Computed values

We ran PET-MAD-S 1.6 (machine-learned potential) on Pb4SnS3Te2 (I4mm) (+2% uniaxial strain along [110], other dimensions held) and found that its strain energy is 3.674 meV per atom and its uniaxial stress (tension positive) is 1.923 GPa. We ran SevenNet-0 (machine-learned potential) on ordered Ba0.5Sr0.5RuO3 (#44) ((001)-plane biaxial strain: -0.5%) and found that its strain energy is 0.425 meV per atom and its mean in-plane stress (negative in compression) is -1.069 GPa. We ran MACE-MPA-0+D3(BJ) (machine-learned potential) on a sheet of BiSbTe3 (+1% biaxial strain in its plane) and found that its strain energy is 1.339 meV per atom and its avg. in-plane σ2D (tension > 0) is 0.655 N/m. When Si5Ge3Sn2 (R3m) (+1.5% biaxial strain in the (0001) plane) is calculated with MACE-MPA-0 (machine-learned potential), the strain energy is 4.362 meV per atom and the mean in-plane stress (negative in compression) is 1.915 GPa. When Cd5Hg2SeTe6 (Imm2) (+2% biaxial strain in the (001) plane) is calculated with DFT-r2SCAN, the strain energy is 3.233 meV per atom and the mean in-plane stress (negative in compression) is 0.740 GPa. We ran DFT-r2SCAN on CuAu-I ordered Ga0.5In0.5As (#115) ((001)-plane biaxial strain: -1%) and found that its strain energy is 1.656 meV per atom and its mean in-plane stress (negative in compression) is -0.993 GPa. When ordered In1.5Ga0.5O3 (#146) ((0001)-plane biaxial strain: +1%) is calculated with MACE-MPA-0 (machine-learned potential), the strain energy is 2.402 meV per atom and the mean in-plane stress (negative in compression) is 3.100 GPa. When Mg2AsI (#160) ((0001)-plane biaxial strain: -1.5%) is calculated with PET-OMAD-S (machine-learned potential), the strain energy is 3.825 meV per atom and the mean in-plane stress (negative in compression) is -1.273 GPa.